Computed values

Crystal; System; Theory; Remark; ¹⁴N isotropic hyperfine coupling constant [MHz]; Dipolar hyperfine coupling T of ¹⁴N (A∥ = A_iso + 2T) [MHz]
beta-Si₃N₄; pair made of a C dopant on a Si site and a C dopant on a Si site, charge +1, spin 1/2, about Cs symmetry, nucleus: N with 1 C at 1.46 Å and 1 Si at 1.79 Å, with the most spin; r²SCAN on HSE06 geometries; in a test radical the isotropic part was over 25% off the all-electron value; 58.7; 39.5